Calculated properties

[r2SCAN+rVV10 with HSE06 band edges] Ba2TiS4 (#11), P_S, site 2e at 0.63 0.25 0.95, in the growth that favours it most: formation energy with Fermi level in mid gap = 1.82 eV
[r2SCAN+rVV10 with HSE06 band edges] MgCdTe2 (#122), Li_Cd, in the growth that favours it most (remark: further charges may be stable): formation energy with Fermi level in mid gap = 0.20 eV